Task: estimate the DFT-PBE result for Ru replacing Nb in TaNb₂N₃ [#187] (1 out of 8).
Answer: substitution energy 3.64 eV

Q: What does DFT-PBE give for Pb replacing Ga (site 3 of 3) in Mg₂ScGa₃O₈ [#8] (1 out of 6)?
A: The substitution energy is 4.38 eV.

Q: What does vdW-DF-C09 give for Cd replacing In (site 1 of 2) in ordered In₀.₄Ga₀.₆As [#8] (1 out of 6) (remark: doubtful: it includes the strain energy of another functional's geometry)?
A: The substitution energy is 0.73 eV.

Task: estimate the DFT-PBE result for Ca replacing Sc in YSc₂InN₄ [#139] (1 out of 8).
Answer: substitution energy 2.42 eV

Task: estimate the PET-MAD-S 1.6 (machine-learned potential) result for Se replacing P in GaP (1 out of 16).
Answer: substitution energy -0.04 eV

Task: estimate the PBE+D3(BJ) result for Cl replacing S (next to 3 Mo) in TiMoS₄ [#187] (1 out of 16).
Answer: substitution energy 0.62 eV

Q: What does DFT (LDA) give for Zn substituting for Mg (site 2 of 2) in Mg4GeSnO8 [P3m1] (1 in 8)?
A: The substitution energy is 3.03 eV.

Q: What does PBE+D3(BJ) give for P substituting for S in TiS2 [P-3m1] (1 in 18)?
A: The substitution energy is 2.00 eV.

Q: What does PBE+D3(BJ) give for P replacing Te (site 2 of 2) in Mo₂SSe₂Te [#156] (1 out of 6)?
A: The substitution energy is 0.14 eV.

Q: What does MACE-MPA-0 (machine-learned potential) give for Br replacing Se (next to 1 Mg and 3 Zn) in ordered Mg₀.₅Zn₀.₅Se [#156] (biaxial ε_∥ = -0.8% on (0001), doping level 1/18)?
A: The substitution energy is 0.08 eV.

Q: What does RPBE give for W substituting for Ta in ferroelectric LiTaO3 [R3c] (1 in 8) (remark: doubtful: it includes the strain energy of another functional's geometry)?
A: The substitution energy is 3.53 eV.

Q: What does DFT-PBE give for Sb replacing Bi in NiAs-type PtBi [#194] (1 out of 16) (remark: doubtful: it includes the strain energy of another functional's geometry)?
A: The substitution energy is -0.17 eV.

Task: estimate the SevenNet-0 (machine-learned potential) result for Pd substituting for Ni (next to 8 Al) in MnNi3Al2 [P4/mmm] (1 in 12).
Answer: substitution energy -0.43 eV

Q: What does DFT-PBEsol give for Al replacing Si in Mg₂SnSiN₄ [#5] (1 out of 4)?
A: The substitution energy is 2.26 eV.

Q: What does r2SCAN+rVV10 give for Zn substituting for Al (next to 3 Al and 11 Li) in Li5Al4 [C2/m] (1 in 32)?
A: The substitution energy is -0.07 eV.

Task: estimate the DFT-r2SCAN result for Zn replacing Mg (next to 6 Cd and 6 Mg) in Mg₂Cd [#63] (1 out of 24) (remark: doubtful: it includes the strain energy of another functional's geometry).
Answer: substitution energy 0.39 eV

Task: estimate the DFT-PBEsol result for Cl replacing Se (site 4 of 4) in ordered Hf₀.₅Zr₀.₅Se₂ [#164] (1 out of 24) (remark: doubtful: it includes the strain energy of another functional's geometry).
Answer: substitution energy -0.50 eV

Task: estimate the DFT-PBE result for Ga replacing Sn in MgSnBi₂ [#160] (1 out of 7).
Answer: substitution energy 0.24 eV

Task: estimate the PBE+D3(BJ) result for Bi replacing S (site 2 of 5) in Sn₃S₅Se [#156] (1 out of 20).
Answer: substitution energy 1.83 eV

Task: estimate the DFT (LDA) result for Te replacing S (site 1 of 4) in 8H-ZnS (1 out of 24) (remark: doubtful: it includes the strain energy of another functional's geometry).
Answer: substitution energy 1.52 eV

Q: What does DFT-PBEsol give for Al replacing Ga in A15 Nb₃Ga [#223] (1 out of 8)?
A: The substitution energy is 0.10 eV.

Task: estimate the DFT-PBE result for Ge replacing Si (next to 4 Pd, 4 Si and 3 Ti) in TiPdSi₂ [#31] (1 out of 16) (remark: doubtful: it includes the strain energy of another functional's geometry).
Answer: substitution energy 0.45 eV

Task: estimate the SCAN result for Te replacing S (next to 3 Cd and 3 Zn) in MgCdZnS₃ [#156] (1 out of 12) (remark: doubtful: it includes the strain energy of another functional's geometry).
Answer: substitution energy 1.50 eV

Q: What does SevenNet-l3i5 (machine-learned potential) give for Ga replacing Cd in CdZn₃S₃Se [#160] (1 out of 4)?
A: The substitution energy is -0.02 eV.

Q: What does PBE+D3(BJ) give for Cd replacing Al in AlN [#216] (1 out of 16) (remark: doubtful: it includes the strain energy of another functional's geometry)?
A: The substitution energy is 5.90 eV.

Task: estimate the MACE-MPA-0 (machine-learned potential) result for Cd replacing Ir in LaIrGe [#109] (1 out of 10).
Answer: substitution energy 0.92 eV

Q: What does PBE+D3(BJ) give for Ti replacing Al (site 3 of 3) in Tl₃Al₃Se₅Te [#8] (1 out of 9)?
A: The substitution energy is 0.72 eV.

Task: estimate the DFT-PBEsol result for Ge replacing As in InAlAsSb [#160] (1 out of 7).
Answer: substitution energy 0.68 eV

Q: What does DFT-PBE give for In replacing Pb in ScPb₂TaO₆ [#38] (1 out of 8) (remark: doubtful: it includes the strain energy of another functional's geometry)?
A: The substitution energy is 1.15 eV.

Q: What does DFT-PBEsol give for Au substituting for Ge (next to 1 Se and 5 Te) in Sn4Ge2Se3Te3 [Pm] (1 in 4)?
A: The substitution energy is 0.53 eV.

Task: estimate the MACE-MPA-0 (machine-learned potential) result for As replacing Ge in GeSi₁₁ [#156] (1 out of 4).
Answer: substitution energy -0.04 eV

Q: What does MACE-MPA-0 (machine-learned potential) give for Pt replacing Au in PdAu [#166] (1 out of 16)?
A: The substitution energy is 0.21 eV.